Simulation summary

A surface O atom (bonded to Si, and to Ta of the adsorbate; 1.1 Å below the adsorbate-free surface's top heavy atom) beside reacted TaCl5 (inserted into a surface Si-O bond) on dried a-SiO2 with strained, exposed Si atoms and 1.4 free OH groups per nm² (coverage 0.69 per nm²) was studied in r²SCAN+rVV10 (remark: one small patch, and a learned potential made the glass; the surface is metastable, as it has a lower form; other products may be lower), where its bonded O–Si distance equals 1.62 Å and its d(O–Ta_ads) equals 1.92 Å. LaOs2Si2 (I4/mmm, no. 139) ((101) top surface, current along [010], single crystal with fully diffuse surfaces) was studied in r²SCAN + a Boltzmann size-effect model (remark: not checked against measurements; its bulk resistivity comes from a calculation that missed its lab check), where its film resistivity ρ at t = 5 nm, T = 295 K equals 52.7 micro-ohm cm, its film resistivity ρ at t = 10 nm, T = 295 K equals 39.5 micro-ohm cm and its film resistivity ρ at t = 20 nm, T = 295 K equals 32.8 micro-ohm cm. gaseous PtF (name: platinum monofluoride) was studied in PBE0-D3(BJ)//ωB97X-D3(BJ) (remark: not checked against measurements), where its vertical electron affinity EA_v equals 2.23 eV and its adiabatic electron affinity (EA_a) equals 2.22 eV. A surface Ru atom (bonded to 6 Al and 4 Ru, and to 2 Cl of the adsorbate; 0.2 Å above the adsorbate-free surface's top heavy atom) beside reacted SiCl4 (split into Cl2Si (on Ru) and 2 × Cl (on Al and Ru)) on clean RuAl(110) (coverage 1.00 per nm²) was studied in RPBE ΔSCF on r²SCAN+rVV10 geometries (remark: its lab check passed, but had no case like this; its calibration, in a metal, may not carry over; other products may be lower), where its binding energy of the Ru 3d5/2 photoemission line (zero at the Fermi level, calibrated using one measured line) equals 278.89 eV. Within r²SCAN on r²SCAN+rVV10 geometries, intact adsorbed GaMe3 on Si(100)-(2×1), with one OH and one H on each dimer, and every OH on the same side of the row (coverage 0.85 per nm²) is found to have a ΔVL on adsorption with respect to the adsorbate-free substrate of 0.40 eV. Within RPBE ΔSCF on r²SCAN+rVV10 geometries, an O atom (bonded to N, and to Ti of the surface) of intact adsorbed N2O on clean C54-TiSi2(001) (coverage 0.64 per nm²) (remark: its lab check passed, but had no case like this; the thin slab distorts; the surface is metastable, as it has a lower form; at best metastable, as a reacted form is lower) is found to have a binding energy of the O 1s photoemission line (zero at the Fermi level, calibrated using one measured line) of 531.07 eV. gaseous RhH(acac)(NH2) (acac: acetylacetonate) was studied in ωB97X-D3(BJ), where its dipole moment μ equals 1.94 D. Within PBE0-D3(BJ) on r²SCAN+rVV10 geometries, the reaction Si-O + HF → Si-F + H-O of one molecule with one Si-O bond in non-crystalline silicon oxycarbide containing 9 atom % C but no H (simulation cell Si42C10O64) (at one 1.7 Å bond picked for a low transition state, with the attacked Si bonded to 3 O and 1 C, and the leaving O to 2 Si at an angle of 125° to the bond) (remark: not checked against measurements; the glass is a bond-switching model) is found to have an energy of the molecular precursor state relative to the gas-phase molecule plus the empty glass of -0.33 eV. non-crystalline In-Ga-Zn oxide with In, Ga and Zn in a 1:4:1 molar ratio was studied in r²SCAN (remark: a learned potential made the glass), where its ion-clamped dielectric constant equals 3.75 and its density equals 5.53 g/cm³. an unsupported (001) nanosheet comprising 6 cationic layers of m-ZrO2 (P21/c) (with 1 × (O replaced by 2 F) on each face per 27 Å² cell) was studied in r²SCAN+rVV10 (remark: not checked against measurements), where its specific surface energy (mean of both faces, relative to the crystal and free HF and H2O at 0 K) equals 0.1 J m-2, its E_rel w.r.t. bulk monoclinic P21/c, HF(g) and H2O(g) at 0 K equals 21.9 meV per cation, its oxygen-to-fluorine substitution energy of the bare film per O replaced by 2 F (reactant HF, byproduct H2O, negative if favorable) equals -2.927 eV, its unsigned vacuum potential jump ΔV_vac between opposite faces equals 0.00 eV and its ionization energy shift with respect to the bare film (referenced to the bulk band edge, average of both faces) equals 0.09 eV. Within scalar-relativistic r²SCAN, an isolated pair of neutral F and S atoms (lowest electronic state found, positive if the S end is positive) is found to have a dipole moment μ at an interatomic distance of 0.8 Å of -3.89 D, a dipole moment μ at an interatomic distance of 0.9 Å of -3.61 D, a dipole moment μ at an interatomic distance of 1 Å of -3.08 D, a dipole moment μ at an interatomic distance of 1.1 Å of -2.43 D, a dipole moment μ at an interatomic distance of 1.2 Å of -1.74 D and a dipole moment μ at an interatomic distance of 1.3 Å of -1.09 D. Within RPBE//r²SCAN+rVV10, the reaction SiH4(g) → SiH3* + H* (dissociative adsorption; SiH3 goes to the P atom and H to the Si atom) at the two atoms of one dimer (bare Si and bare P) on bare Si(001)-2×1 surface (2.36 nm² cell) (remark: not checked against measurements) is found to have an E_ads before reaction (negative = bound) of 0.24 eV and a reaction energy relative to the separated reactants of -0.99 eV. the gas-phase dissociative ionization e⁻ + GaH2(NH3) → GaH2 + NH3⁺ + 2 e⁻ was studied in ωB97M-V//ωB97X-D3(BJ) (remark: not checked against measurements), where its 0 K thermochemical threshold energy equals 10.78 eV. IrHF5* + H* -> IrF5* + H2* on Ir (111) was studied in rev-vdW-DF2 (remark: this method puts whole depositions too far uphill), where its energy change of the surface reaction, each species adsorbed on its own equals 0.35 eV. An In atom (neighbours O at 2.09, 2.11, 2.16, 2.17 and 2.24 Å; nearest metal In at 3.06 Å; 2.25 Å from the defect) at an O vacancy (charge +1; the missing O was bonded to 4 In; nearest metals In at 2.0 Å, In at 2.3 Å, In at 2.4 Å, In at 2.8 Å and In at 4.0 Å) in amorphous In2O3 was studied in r²SCAN (remark: not checked against measurements; a learned potential made the glass; it may ionize in a larger cell; this method's Ga and In couplings were 30 to 70% too small in two measured radicals; the isotropic part lacks core polarization; this form is never the stable one in HSE06), where its ¹¹⁵In isotropic hyperfine coupling constant equals 279 MHz, its weakest principal hyperfine coupling to the indium-115 nucleus equals 254 MHz, its ¹¹⁵In hyperfine interaction along the principal axis of second-strongest coupling equals 258 MHz and its A_max(¹¹⁵In) (hyperfine principal value of largest magnitude) equals 324 MHz. Within PBEsol, H transport along the Σ11 (113)/[1-10] symmetric tilt grain boundary in face-centred cubic Al (remark: the same calculation in r2SCAN missed its lab check) is found to have a Q = E_f + E_m along [1-10] (E_f = 0 if no defect must form) of 0.08 eV, a Q = E_f + E_m along [33-2] (E_f = 0 if no defect must form) of 0.22 eV, a minimum activation energy over directions, referenced to bulk diffusion of -0.09 eV and a segregation-corrected activation energy difference, Q_gb + E_seg − Q_bulk (easiest direction) of -0.24 eV. An In atom (neighbours O at 2.10, 2.12, 2.15, 2.16, 2.23 and 2.56 Å; nearest metal Ga at 3.09 Å; 2.56 Å from the defect) at interstitial H (charge +1; as a hydroxyl; nearest metals Zn at 2.5 Å, In at 2.6 Å, Zn at 2.6 Å, In at 2.8 Å and In at 3.0 Å) in a-InGaZnO4 at a low density of 4.75 g/cm³ was studied in LAK on r²SCAN geometries (remark: such values missed their lab check, which had only other elements; a learned potential made the glass), where its nuclear quadrupole interaction constant C_Q(¹¹⁵In) equals -187 MHz and its asymmetry η_Q of the quadrupole coupling tensor equals 0.38. the gas-phase dissociation BCl(NEtMe) → B(NEtMe) + Cl was studied in B2GP-PLYP-D3(BJ)//ωB97X-D3(BJ) (remark: not checked against measurements), where its BDE at 0 K equals 3.79 eV. Within B2GP-PLYP-D3(BJ)//ωB97X-D3(BJ), vapor-phase RuH(CO)4 splitting into neutral RuH(CO)3 and CO fragments (remark: not checked against measurements) is found to have a BDE at 0 K of 1.62 eV. Within r²SCAN, an In atom (bonded to 6 O at 2.08 to 2.36 Å) in amorphous multicomponent oxide with In, Ga and Zn cations in a mole ratio of 2:1:1 (defect-free, quenched sample 1) (remark: such values missed their lab check, which had only other elements; a learned potential made the glass) is found to have a nuclear quadrupole interaction constant C_Q(¹¹⁵In) of 269 MHz and an asymmetry η_Q of the quadrupole coupling tensor of 0.37. the reaction CHNH* → CH* + NH* on Ru(0001) was studied in harmonic transition-state theory on RPBE//rev-vdW-DF2, where its 200 °C forward rate constant, log10(k/s⁻¹) equals 4.0, its 300 °C forward rate constant, log10(k/s⁻¹) equals 5.6, its 400 °C forward rate constant, log10(k/s⁻¹) equals 6.8 and its lg(k_rev/s⁻¹) at 300 °C, site-normalised, unit coverages equals -2.6. Within rev-vdW-DF2//r²SCAN+rVV10, the reaction Hf(NMe2)4 → Hf(NMe2)3* + NMe2* (Hf(NMe2)4 = tetrakis(dimethylamido)hafnium) at a full inhibitor layer of butylamine (bound by BuNH2 → C4H10N* + ½ H2; 6.1 per nm²) on clean tungsten (110) surface (1.48 nm² cell) (remark: not checked against measurements; a surface atom is drawn up, over an unknown barrier; from a constrained structure, not a true saddle) is found to have an apparent activation energy relative to the separated reactants of 9.27 eV, an activation energy E_a referenced to the adsorbed state of 9.78 eV and a change in transition-state energy due to the inhibitor (inhibited − uninhibited, most favorable site on each) of 12.27 eV. An N atom (in C8H21N2Si; bonded to H, C and Si, and to Si of the surface) of reacted SiH2(NHtBu)2 (split into C8H21N2Si (on Co and Si) and H (on Co and Si)) on bare CoSi2(111), ending in a Si-Co-Si trilayer (coverage 0.91 per nm²) was studied in PBEsol ΔSCF on r²SCAN+rVV10 geometries (remark: not checked against measurements; other products may be lower), where its core-level N 1s binding-energy shift (relative to N bonded to H, C and Si in gaseous SiH2(NHtBu)2, after adding the adsorbate-free surface's work function) equals 0.47 eV. Within HSE06 on r²SCAN+rVV10 geometries, the (11-20)-oriented 180° domain wall in BN with the wurtzite structure (the armchair inversion boundary, at -4% biaxial strain across the polar axis) (remark: not checked against measurements) is found to have a DW energy of 1130.6 mJ/m² and a domain-wall migration barrier per unit area of 1116.9 mJ/m². the ionizing collision of an electron with a free ReO3Br molecule producing ReO2Br + O⁺ + 2e was studied in r²SCAN-D4//ωB97X-D3(BJ) (remark: not checked against measurements), where its 0 K thermochemical threshold energy equals 20.11 eV. An O atom (bonded to 2 In and 2 Ga at 1.91 to 2.29 Å) in amorphous ternary oxide containing indium and gallium in a mole ratio of 1 to 1 (defect-free, quenched sample 1) was studied in r²SCAN (remark: such values missed their lab check; a learned potential made the glass), where its oxygen-17 quadrupolar coupling C_Q equals -2.71 MHz and its asymmetry η_Q of the quadrupole coupling tensor equals 0.48. Within LAK + defect scattering theory, off-center Zr on Al's site in CuAl2 (I4/mcm) (remark: not checked against measurements; a host atom left its site as it relaxed) is found to have an orientationally averaged specific residual resistivity (dilute limit) of 12.3 μΩ cm per at.%. Within HSE06, BiPbPd2 (Cm, no. 8) (r2SCAN structure, axes c < a < b) is found to have a ρ_0λ from the directionally averaged conductivity in the constant-mean-free-path approximation of 19.9 ×10⁻¹⁶ Ω m². the polar Pca2₁ phase of HfO2 with 9.38 cat.% Mg and compensating vacancies on 4.69% of O sites (stress-free, one quasi-random Hf29Mg3O61 cell) was studied in PBEsol (remark: not checked against measurements), where its ε_∞ (mean) equals 4.92. Within PBE0-D3(BJ)//ωB97X-D3(BJ), an intermediate complex in the ligand exchange InCl3 + BH3 → InHCl2 + BH2Cl in the gas phase (singlet, with both the old and the new bonds) (remark: not checked against measurements) is found to have a H_rel (298 K, separated reactants as zero) of -78.4 kJ mol⁻¹. dissociative electron attachment to gas-phase Bi(SiH3) giving SiH3⁻ and Bi was studied in PBE0-D3(BJ)//ωB97X-D3(BJ) (remark: not checked against measurements), where its 0 K thermochemical threshold energy equals 0.73 eV. Within r²SCAN+rVV10 on rescaled PBEsol geometries, the close-packed B-type step (triangular microfacet) on the (111) surface of NiSi2 (fluorite structure, unreconstructed, terrace ending in a whole Si-Ni-Si layer, one layer high, from the vicinal (110) surface with terraces 4.4 Å wide, lowest-energy edge termination in PBEsol at midway chemical potentials, whose least coordinated atom is Ni with 6 neighbours, stoichiometric) (remark: such dipoles came out smaller than the few measured ones) is found to have a step-induced dipole moment μ per edge repeat (μ > 0 lowers the work function) of 0.003 D.